[r²SCAN with HSE06 band edges] strontium selenite (SrSeO3) (P2_1/m), interstitial H (H_i), growth conditions giving the lowest defect formation energy: defect formation energy ΔHD,q (q = +1, EF = EV) = -1.15 eV, defect formation energy ΔHD,q (q = 0, EF = EV) = 2.19 eV, defect formation energy ΔHD,q (q = -1, EF = EV) = 5.17 eV
[r²SCAN+rVV10 with HSE06 band edges] CdBeTe2 (I-42d), vacant Te site (Va_Te), growth conditions giving the lowest defect formation energy (remark: further charges may be stable): defect formation energy ΔHD,q (q = +2, EF = EV) = 0.65 eV, defect formation energy ΔHD,q (q = +1, EF = EV) = 1.58 eV, defect formation energy ΔHD,q (q = 0, EF = EV) = 1.92 eV, defect formation energy ΔHD,q (q = -1, EF = EV) = 4.05 eV, defect formation energy ΔHD,q (q = -2, EF = EV) = 5.97 eV, defect formation energy ΔHD,q (q = -3, EF = EV) = 8.86 eV
[r²SCAN+rVV10 with HSE06 band edges] SrCa2P2 (P-3m1), La at the Sr position (La_Sr), growth conditions giving the lowest defect formation energy: defect formation energy ΔHD,q (q = +1, EF = EV) = -1.38 eV, defect formation energy ΔHD,q (q = 0, EF = EV) = 0.82 eV
[r²SCAN+rVV10 with HSE06 band edges] ZnIn2TeSe3 (P1), Zn vacancy, in the growth that favours it most: defect formation energy ΔHD,q (q = +4, EF = EV) = 2.83 eV, defect formation energy ΔHD,q (q = +3, EF = EV) = 2.42 eV, defect formation energy ΔHD,q (q = +2, EF = EV) = 1.92 eV, defect formation energy ΔHD,q (q = +1, EF = EV) = 1.88 eV, defect formation energy ΔHD,q (q = 0, EF = EV) = 1.87 eV, defect formation energy ΔHD,q (q = -1, EF = EV) = 2.15 eV
[r²SCAN with HSE06 band edges] LaZnSbO (P4/nmm), Zr on La's site, in the growth that favours it most: defect formation energy ΔHD,q (q = +1, EF = EV) = 0.77 eV, defect formation energy ΔHD,q (q = 0, EF = EV) = 1.32 eV, defect formation energy ΔHD,q (q = -1, EF = EV) = 2.31 eV
[r²SCAN with HSE06 band edges] alpha-trimagnesium dinitride, interstitial Li (Li_i), growth conditions giving the lowest defect formation energy: defect formation energy ΔHD,q (q = +1, EF = EV) = -1.83 eV, defect formation energy ΔHD,q (q = 0, EF = EV) = 0.89 eV
[r²SCAN with HSE06 band edges] Na2Ga2GeO6 (C2/m), F at the O position (F_O), 8j position, fractional coordinates 0.22, 0.16, 0.69, at the defect's most favourable allowed chemical potentials (remark: further charges may be stable): defect formation energy ΔHD,q (q = +1, EF = EV) = -2.25 eV, defect formation energy ΔHD,q (q = -1, EF = EV) = 7.50 eV
[r²SCAN with HSE06 band edges] NaErO2 (C2/c), Cl on O's site, site 8f at 0.21 0.44 0.21, in the growth that favours it most (remark: further charges may be stable): defect formation energy ΔHD,q (q = +1, EF = EV) = -1.68 eV, defect formation energy ΔHD,q (q = 0, EF = EV) = 3.57 eV, defect formation energy ΔHD,q (q = -1, EF = EV) = 10.06 eV, defect formation energy ΔHD,q (q = -2, EF = EV) = 16.31 eV